PBEsol on r2SCAN geometries run on clean Al(100) + 12.6 F/nm², recoil ejection of F from the surface, F recoil perpendicular to and away from the surface, outermost site, 2 F–Al surface bonds, cell area 1.27 nm², 0 K (remark: the same calculation in r2SCAN missed its lab check on differences between elements' cohesive energies) finished: unrelaxed binding energy of F (cost of removal as a neutral atom, all atoms fixed) = 8.05 eV
r2SCAN+rVV10 on r2SCAN geometries run on amorphous HfO2 with 6.7 OH per nm², then modified (added HF: 6.7 per nm²), recoil ejection of H2O from the surface, outward-normal kick to the whole H2O, not covalently bound to the surface, H topmost, 1.19 nm² surface cell at 0 K (remark: not checked against measurements; a learned potential made the glass) finished: unrelaxed binding energy of H2O (cost of removal as a neutral unit, all atoms fixed) = 1.16 eV
PBEsol on r2SCAN geometries run on clean Si(100)-p(2×2) buckled-dimer surface after addition of 5.1 H atoms per nm², recoil ejection of H from the surface, hydrogen at the very top of the slab, attached through 1 H–Si bond, recoiling perpendicularly outward, 0 K, 1.18 nm² cell (remark: the same calculation in r2SCAN missed its lab check on differences between elements' cohesive energies) finished: unrelaxed binding energy of H (cost of removal as a neutral atom, all atoms fixed) = 3.51 eV